DFT results

crystal  system  functional  remark  result
Sn at an Mo site in a-Mo2C  mean across local environments, one per site  RPBE on r2SCAN geometries  not checked against measurements; a learned potential made the glass; some hops differ from the host atom's; sites were chosen for an easy hop of the host's atom  binding energy to a neighbouring Mo vacancy (positive if they attract) 0.46 eV
Y at an Mo site in a-Mo2C  mean across local environments, one per site  PBEsol on r2SCAN geometries  not checked against measurements; a learned potential made the glass; only 1 site gave a value; sites were chosen for an easy hop of the host's atom  binding energy to a neighbouring Mo vacancy (positive if they attract) 0.88 eV; barrier to hop into a neighbouring Mo vacancy 0.57 eV; activation energy of the vacancy hop relative to Mo's own (barrier difference less binding) -1.02 eV